Computed values

Task: estimate the SevenNet-l3i5+D3(BJ) (machine-learned potential) result for orthorhombic InSbSe₃ [Cmc2₁] (remark: without LO-TO splitting).
Answer: highest zone-center phonon 203 cm⁻¹

Q: What does MACE-MPA-0 (machine-learned potential) give for rhombohedral Co₂PtAl₄ [R3̄m] (remark: without LO-TO splitting)?
A: The highest zone-center phonon is 338 cm⁻¹.